Calculated properties

## Ti4AgZn in P4/mmm
hybrid DFT (HSE06) results
density of states within about 0.4 eV of the Fermi level: 0.460 states/eV per atom

## SrZnO2 in Pnma, (100) surface, 8.7 Å film
PET-MAD-S 1.6 (machine-learned potential) results
remark: doubtful: the cells may differ in a second way, such as a distortion that only some of them made, so their differences needn't come from the stated change
surface energy: 1.2 J/m²

## monoclinic ordered Bi<sub>2</sub>Te<sub>0.5</sub>Se<sub>2.5</sub> in Cm
optB86b-vdW results
remark: doubtful: the gap is so narrow that the bands may be inverted
hole mass (harmonic mean over directions): 0.225 m_e

## monoclinic GdY<sub>3</sub>Sc<sub>4</sub>O<sub>12</sub> in Pm
hybrid DFT (HSE06) results
electron effective mass: 1.91 electron masses

## tetragonal Cd<sub>2</sub>HgSTe<sub>2</sub> in I-4m2, point defect Hg<sub>S</sub><sup>×</sup>, 30-atom cell, from the pure elements
TM results
remark: doubtful: it includes the strain energy of another functional's geometry
formation energy: 3.1 eV

## trigonal Zr<sub>3</sub>PdCu<sub>2</sub>Al<sub>3</sub> in P31m, point defect Zr<sub>Cu</sub><sup>×</sup>, 27-atom cell
DFT (r2SCAN) results
density of states within about 0.4 eV of the Fermi level: 0.576 states/eV per atom

## Zr4C2TeSe in P-6m2
DFT-LDA results
calculated band gap: 0.0 eV

## Sr<sub>2</sub>NiO<sub>3</sub>Cl, (100) surface slab, about 8 Å thick
hybrid DFT (HSE06) results
remark: doubtful
calculated band gap: 1.2 eV

## monoclinic Ag<sub>2</sub>HgSiSe<sub>3</sub>Te(010) surface in Cm, 4.2 Å film
DFT (r2SCAN) results
surface energy: 0.3 J/m²

## ilmenite-type LiNbO<sub>3</sub> in R-3, point defect Zn<sub>Nb</sub>, 25% Zn
WC results
net spin moment of the cell: 3 μB
largest spin moment on one atom: 0.523 μB

## rhombohedral Sc<sub>2</sub>AsTe in R-3m, point defect Se<sub>Te</sub>, 1 in 7
DFT (PBEsol) results
density of states within about 0.4 eV of the Fermi level: 0.433 states/eV per atom

## L12-ordered Fe<sub>3</sub>Pt
hybrid DFT (HSE06) results
density of states within about 0.4 eV of the Fermi level: 0.583 states/eV per atom
spin polarisation near the Fermi level: -73.91 %
largest spin moment on one atom: 3.238 μB
experimental value: ordered moment 2.7 μB (Cu3Au type, for Fe, 4.2 K, atomically ordered)

## Fe2Co5Ni2Pd3 in C2/m
hybrid DFT (HSE06) results
remark: doubtful: it includes the strain energy of another functional's geometry
formation energy: -0.2 eV per atom

## orthorhombic V₂TiMoO₈ in Cmm2, fluorine substitutional on oxygen (F_O) (site 3 of 4), sublattice concentration 1/16
DFT (r2SCAN) results
lattice constant a: 6.561 Å
lattice constant b: 6.527 Å
lattice constant c: 5.873 Å
mean distance from the doped site to its 3 nearest neighbours: 2.106 Å
change in volume per atom: 1.153 %

## orthorhombic ordered Ga<sub>0.8</sub>Al<sub>0.2</sub>P<sub>0.2</sub>Sb<sub>0.8</sub>(100) surface in Imm2, 8.5 Å film
PET-OMAD-S (machine-learned potential) results
surface energy: 0.6 J/m²

## In4PbGe3Te4 in Pm
DFT (r2SCAN) results
remark: doubtful: it includes the strain energy of another functional's geometry
formation energy: -0.3 eV per atom

## cubic YbCu<sub>4</sub>Cd in F-43m, point defect Yb<sub>Cd</sub><sup>×</sup>, 24-atom cell
hybrid DFT (HSE06) results
remark: doubtful
density of states within about 0.4 eV of the Fermi level: 0.351 states/eV per atom

## orthorhombic Ca<sub>2</sub>MnO<sub>4</sub> in Pbam
DFT (r2SCAN) results
hole mass (harmonic mean over directions): 2.224 m_e
largest spin moment on one atom: 2.703 μB
experimental value: Ca2MnO4 (K2NiF4 type): ordered moment 2 μB (for Mn, neutron diffraction)

## rhombohedral BaHf<sub>4</sub>S<sub>8</sub> in R-3m, point defect O<sub>S</sub> (site 2 of 2), 1 in 16
HISS results
density of states within about 0.4 eV of the Fermi level: 0.276 states/eV per atom

## Ba2OFAt in C2/m, neutral F vacancy, 30-atom cell, from the pure elements
hybrid DFT (HSE06) results
remark: doubtful: it includes the strain energy of another functional's geometry
formation energy: 6.3 eV

## inverse perovskite Ce<sub>3</sub>AlC, point defect Sn<sub>Al</sub>, 1 in 8
MS0 results
remark: doubtful: it includes the strain energy of another functional's geometry
substitution energy: -1.5 eV

## Mg2Cd2ZnS5 in Imm2, (100) surface, 8.0 Å film
DFT (PBEsol) results
surface energy: 0.5 J/m²

## rhombohedral BaZn<sub>2</sub>Al(11-20) surface in R-3m, 8.8 Å film
GAM results
remark: doubtful: it includes the strain energy of another functional's geometry
surface energy: 0.6 J/m²

## trigonal Pd<sub>2</sub>InS<sub>3</sub> in P-3m1, point defect Pb<sub>In</sub>, 1 in 6
DFT (r2SCAN) results
substitution energy: 0.4 eV